First-principles data

Crystal; Symmetry; Functional; Correlation contribution to the cohesive energy [eV per atom]
KAlO2; Fd-3m; derived from AFQMC on cohesion (with the RPA's size correction); 1.61
Sr3GeN3; R-3; derived from AFQMC on cohesion (with the RPA's size correction); 2.14
SrMg2(PO4)2; P-3; derived from AFQMC on cohesion (with the RPA's size correction); 1.80
Cs3AsS4; I-43m; derived from AFQMC on cohesion (with the RPA's size correction); 1.42
NaLiCdO2; P3m1; derived from AFQMC on cohesion (with the RPA's size correction); 1.53
LiCdSb; P63mc; derived from AFQMC on cohesion (with the RPA's size correction); 1.19
Ba3(PO4)2; R-3m; derived from AFQMC on cohesion (with the RPA's size correction); 2.04
BaAgTeF; P4/nmm; derived from AFQMC on cohesion (with the RPA's size correction); 1.42